Simulation summary

Task: estimate the r2SCAN+U result for a (10-1) slab of Li2FeScSi4O12 (space group C2, no. 5).
Answer: surface energy 1.29 J/m2

Task: estimate the r2SCAN result for the (30-31) surface of LuCo3Be2 (space group P6/mmm).
Answer: surface energy 2.35 J/m2

Q: What does r2SCAN+rVV10 give for a (111) slab of K2SnSe3 (space group P-1, no. 2)?
A: The surface energy is 0.25 J/m2.

Task: estimate the r2SCAN result for a (021) slab of Mn3Zn11 (space group Immm, no. 71).
Answer: surface energy 1.08 J/m2

Q: What does r2SCAN+rVV10 give for the (110) surface of orthorhombic ZnSiN2 (space group Pna21)?
A: The surface energy is 2.33 J/m2.

Task: estimate the r2SCAN result for a (110) slab of Ca2InSbN4 (space group Pmn2_1, no. 31).
Answer: surface energy 0.93 J/m2

Task: estimate the r2SCAN+rVV10 result for the (001) surface of orthorhombic NiGe (space group Pnma) (no spin).
Answer: surface energy 1.74 J/m2

Task: estimate the r2SCAN result for a (20-21) slab of BaPd3Au2 (space group P6/mmm, no. 191).
Answer: surface energy 1.11 J/m2

Q: What does r2SCAN+rVV10 give for a (013) slab of La4O4S3 (space group Amm2, no. 38)?
A: The surface energy is 0.92 J/m2.

Q: What does r2SCAN give for a (0001) slab of Co2Al3 (space group P-3m1, no. 164)?
A: The surface energy is 1.91 J/m2.

Task: estimate the r2SCAN result for a (10-10) slab of CaZn7O8 (space group P3m1, no. 156).
Answer: surface energy 0.94 J/m2

Task: estimate the r2SCAN result for a (100) slab of Ti5P3 (space group Pnma, no. 62).
Answer: surface energy 1.82 J/m2

Q: What does r2SCAN give for a (110) slab of Li2NiGa (space group F-43m, no. 216) (no spin)?
A: The surface energy is 1.04 J/m2.

Task: estimate the r2SCAN result for a (021) slab of Pt6B (space group C2/c, no. 15).
Answer: surface energy 1.74 J/m2

Q: What does r2SCAN give for the (100) surface of Ba3GeO (space group Pnma)?
A: The surface energy is 0.46 J/m2.

Task: estimate the r2SCAN result for a (010) slab of InAlN2 (space group Pmc2_1, no. 26).
Answer: surface energy 1.71 J/m2

Task: estimate the r2SCAN result for the (110) surface of L12 ScIr3 (space group Pm-3m).
Answer: surface energy 2.48 J/m2

Task: estimate the r2SCAN+rVV10 result for a (110) slab of AgAuTe4 (space group P2/c, no. 13).
Answer: surface energy 0.38 J/m2

Task: estimate the r2SCAN result for a (110) slab of Th2Cu2Sn (space group P4/mbm, no. 127).
Answer: surface energy 1.27 J/m2

Q: What does r2SCAN give for a (111) slab of TaVCo4 (space group F-43m, no. 216)?
A: The surface energy is 2.89 J/m2.

Task: estimate the r2SCAN result for a (112) slab of WFeB (space group Pnma, no. 62).
Answer: surface energy 3.18 J/m2

Q: What does r2SCAN give for a (0001) slab of BaPbTeO6 (space group P312, no. 149) (remark: perhaps lowered by a distortion)?
A: The surface energy is 1.47 J/m2.

Task: estimate the r2SCAN result for a (0001) slab of NaCaP (space group P-62m, no. 189) (remark: perhaps lowered by a distortion).
Answer: surface energy 0.83 J/m2

Q: What does r2SCAN+rVV10 give for a (100) slab of CdBe2Se3 (space group Cmc2_1, no. 36)?
A: The surface energy is 0.55 J/m2.